Computed values

We ran rev-vdW-DF2//r2SCAN+rVV10 on the reaction Hf(NMe2)4 → C8H23HfN4* + H* (by C-H scission; Hf(NMe2)4 = tetrakis(dimethylamido)hafnium) at a full inhibitor layer of methanethiol (bound by MeSH → CH3S* + ½ H2; 8.1 per nm²), less one molecule per cell, on bare W(110) (1.48 nm² cell) (remark: not checked against measurements; a product has no bond to the surface, and might desorb; the reference layer relaxed to a lower form) and found that its ΔE_rxn (separated reactants → adsorbed products) is 0.33 eV.

We ran r2SCAN+rVV10 on the reaction Hf(NMe2)4 → Hf(NMe2)3* + NMe2* (Hf(NMe2)4 = tetrakis(dimethylamido)hafnium) at a full inhibitor layer of trimethoxy(propyl)silane (bound by Si(nPr)(OMe)3 → SiC6H15O3* + ½ H2; 1.8 per nm²) on clean platinum (111) surface (1.67 nm² supercell) (remark: not checked against measurements) and found that its ΔE_rxn (separated reactants → adsorbed products) is -0.53 eV.

When the reaction O-H* + RuCpEt(CO)2 → O-Ru(C5H5)(CO)2* + C2H6 (RuCpEt(CO)2 = dicarbonyl(cyclopentadienyl)(ethyl)ruthenium) on amorphous Ta2O5 with 4.7×10¹⁴ OH/cm² (1.27 nm² supercell) is calculated with r2SCAN+rVV10 (remark: not checked against measurements; one patch of a glass that a learned potential made; the slab has a lower form), the ΔE_rxn (separated reactants → adsorbed products) is -1.53 eV, the overall energy change of reaction from isolated reactants to isolated products is -1.28 eV, the overall reaction energy, separated reactants to separated products (annealed surface) is -1.38 eV and the by-product desorption energy is 0.25 eV.

We ran rev-vdW-DF2 on the bond scission of adsorbed MoO(OH)Br2 that gives MoO2Br2* and H* on molybdenum (110) (remark: this method puts whole depositions too far uphill) and found that its reaction energy relative to isolated adsorbed species, without coadsorbate interactions is -1.05 eV.

When the reaction RhCp(CO)2* + O* → Rh(cyclo[CCHCHCHCH])(CO)2* + OH* on Rh(211) is calculated with r2SCAN+rVV10//rev-vdW-DF2 (remark: this method puts whole depositions too far uphill; a bond is so stretched that an adsorbate may be little more than its pieces; the slab's lower magnetic state isn't used), the reaction energy relative to isolated adsorbed species, without coadsorbate interactions is -0.05 eV.

We ran HSE06-D3(BJ)//r2SCAN+rVV10 on the reaction OH* + PhCOOH → C7H5O2* + H2O (PhCOOH = benzoic acid) on amorphous Al2O3 with 7.2×10¹⁴ OH/cm² (1.11 nm² supercell) (remark: not checked against measurements; one patch of a glass that a learned potential made; other bonds change too; the slab has a lower form) and found that its overall energy change of reaction from isolated reactants to isolated products is -0.92 eV and its by-product desorption energy is 0.32 eV.

When the reaction HfCp(NMe2)3 → Hf(C5H5)(NMe2)2* + NMe2* (HfCp(NMe2)3 = (cyclopentadienyl)tris(dimethylamido)hafnium) at a full inhibitor layer of trichloro(propyl)silane (bound by Si(nPr)Cl3 → SiC3H7Cl2* + Cl*; 2.0 per nm²) on clean copper (111) surface (1.48 nm² supercell) is calculated with rev-vdW-DF2//r2SCAN+rVV10 (remark: not checked against measurements; a product has no bond to the surface, and might desorb; other bonds change too; the inhibitors move aside, over an unknown barrier), the ΔE_rxn (separated reactants → adsorbed products) is -0.16 eV.

We ran r2SCAN+rVV10//rev-vdW-DF2 on the step c-[C(CH3)(SiCl2)CHCHCHCH](ad) → c-[C(CH3)(SiCl)CHCHCHCH](ad) + Cl(ad) on the Si-terminated (011) facet of PtSi (b < a < c) (remark: not checked against measurements; the surface itself rearranges) and found that its reaction energy relative to isolated adsorbed species, without coadsorbate interactions is -0.16 eV.

We ran r2SCAN+rVV10//rev-vdW-DF2 on the reaction W((CH3)3CN)(N(CH3)2)2* → W((CH3)3CN)(N(CH3)2)* + N(CH3)2* on Si-terminated tetragonal WSi2(112) (remark: this method puts whole depositions too far uphill) and found that its reaction energy relative to isolated adsorbed species, without coadsorbate interactions is -0.58 eV.

When the reaction C2H2* → CHC* + H* on Si-terminated TiSi(210) (axes b < c < a) is calculated with RPBE//rev-vdW-DF2 (remark: not checked against measurements), the reaction energy relative to isolated adsorbed species, without coadsorbate interactions is 0.71 eV.

When the elementary step *CH2OH → *HCHO + *H on the Si/Ti-terminated (131) facet of TiSi2 (C54 structure, a < b < c) is calculated with RPBE//rev-vdW-DF2 (remark: not checked against measurements), the reaction energy relative to isolated adsorbed species, without coadsorbate interactions is -0.59 eV.

When cyclo[C(CHCH)CHCHCHCH]_ads → cyclo[C(CHC)CHCHCHCH]_ads + H_ads at the ruthenium (10-11) surface is calculated with optB88-vdW//rev-vdW-DF2 (remark: not checked against measurements), the reaction energy relative to isolated adsorbed species, without coadsorbate interactions is -0.33 eV.